Crystal, Symmetry, Case, Theory, Remark, Result
amorphous Ga-Zn oxide (Ga:Zn = 1:1), -, "Zn atom (bonded to 4 O; to 3 O without the defect; 3.67 Å from the defect) at an O vacancy (charge 0; the missing O was bonded to 2 Ga and 1 Zn; nearest metals Ga at 1.5 Å, Ga at 1.7 Å, Ga at 3.5 Å, Ga at 3.6 Å and Zn at 3.6 Å)", r²SCAN, not checked against measurements; a learned potential made the glass; includes a lasting rearrangement of the glass; with the core hole its sign may differ, "initial-state Zn 1s binding energy relative to the average for zinc in the defect-free film -0.08 eV; Zn 1s BE shift (initial state only, same atom, defective minus pristine) -0.77 eV"
Ge on Ga's site near the interface of Si3N4 on the polar faces of GaN, -, "3.2 Å into the GaN from interface 1, the Ga face, (0001), of GaN against Si3N4", TASK, one site in one model; one charge is only metastable; the same calculation in HSE06 missed its lab check, "ε(+1/0) − E_VBM, GaN 3.37 eV"
bixbyite indium oxide, "Ia-3, #206", "silicon dopant on an indium site paired with a molybdenum dopant on an indium site, charge +2, spin 1, on the In site with 6 O at a mean 2.19 Å and the In site with 6 O at a mean 2.19 Å, about C1 symmetry, nucleus: In with 6 O at 2.11 to 2.35 Å, 3.42 Å from the atom with the most spin", HSE, the isotropic part lacks core polarization, principal ¹¹⁵In hyperfine coupling constant of smallest magnitude 74.5 MHz; ¹¹⁵In A-tensor principal component (middle in magnitude) 74.6 MHz; largest-magnitude principal value of the ¹¹⁵In hyperfine tensor 79.5 MHz
(111) surface of TiN with a full NH overlayer where the next nitrogen layer would lie, -, "F atom (in F2HN, which has no bond to the surface; bonded to N; one of 2 alike) of reacted NF3 (split into F2HN (with H from the slab, with no bond to the surface) and F (on Ti)), coverage 1.08 per nm²", r2SCAN on r2SCAN+rVV10 geometries, an idealized termination; other products may be lower, ground-state QTAIM charge of F -0.38 e
gas-phase dissociative ionization e⁻ + RuH(iPr-amd)(CO)2 → RuH(iPr-amd)(CO)⁺ + CO + 2 e⁻, -, "iPr-amd: N,N'-diisopropylacetamidinato", ωB97M-V//ωB97X-D3(BJ), not checked against measurements, 0 K thermochemical threshold energy 8.70 eV
cubic gallium phosphide, -, "gallium vacancy defect paired with a sulfur dopant on a phosphorus site, charge -1, spin 1/2, about Cs symmetry, nucleus: P with 4 Ga at 2.36 to 2.41 Å, 3.98 Å from the atom with the most spin, mean of 2 alike", HSE, -, site spin magnetisation (Voronoi-cell integration) 0.037 electrons; s-projected spin magnetization within the atom's PAW sphere 0.002 electrons; site-projected net spin of p character (PAW sphere) 0.022 electrons
adsorbate-free Pd (111) facet, -, "surface Pd atom (bonded to 9 Pd, and to Ga of the adsorbate; level with the adsorbate-free surface's top heavy atom; one of 3 alike) beside reacted GaMe3 (split into CH3Ga (on Pd) and 2 × CH3 (on Pd)), coverage 0.95 per nm²", RPBE ΔSCF on r2SCAN+rVV10 geometries, "its lab check passed, but had no case like this; other products may be lower", BE(Pd 3d5/2) relative to the Fermi edge with single-line experimental calibration 335.32 eV; ΔBE(Pd 3d5/2) vs. the substrate peak 0.24 eV
adlayer of TiCp on Si/Ti-terminated Ti5Si3(0001), -, 1.44 nm² cell, RPBE//rev-vdW-DF2, not checked against measurements; at best metastable in rev-vdW-DF2, "E_f per adsorbate at 4.9 nm⁻² (average, referenced to Ti(s), CH4(g) and H2(g)) 6.29 eV"
zirconium disilicide, "Cmcm, #63", interstitial iron atom, RPBE on r2SCAN geometries, not checked against measurements, E_sol(Fe) vs. bulk Fe -0.93 eV
reaction of Rh(C5H7O2)(cod) with SiH2I2 in the gas phase to give Rh(cod)I and SiH2IOC(CH3)(CHC(CH3)(O)), -, "acac: acetylacetonate, cod: 1,5-cyclooctadiene", ωB97M-V//ωB97X-D3(BJ), not checked against measurements, "ΔH of reaction at 298 K 25.3 kJ/mol; reaction Gibbs free energy (T = 100 °C, p = 1 bar) 15.6 kJ/mol; reaction Gibbs free energy (T = 200 °C, p = 1 bar) 13.1 kJ/mol; reaction Gibbs free energy (T = 300 °C, p = 1 bar) 10.6 kJ/mol; reaction Gibbs free energy (T = 400 °C, p = 1 bar) 8.2 kJ/mol"
HZO, "Pc, #7", "sulfur dopant on an oxygen site, on the O site with 2 Hf + 1 Zr neighbours at a mean 2.11 Å, net spin 1 μB at charge +3 and 0 μB at charge +2, in a metastable form at charge +3", DD-r2SCAN, one charge is never the lowest (negative U); the host itself traps this carrier about as well, ε(2+/3+) − Ev 0.80 eV; Ec − ε(2+/3+) 5.53 eV
excess oxygen atom in a-Pd80Si20, -, "in one cell, at the most stable site, with nearby atoms Si 1.66, Pd 2.23, Pd 2.27, Pd 2.44 Å away, without zero-point energy", r²SCAN, not checked against measurements; a learned potential made the glass, "E_sol (most stable site, per atom, vs. triplet O2 gas) -0.91 eV"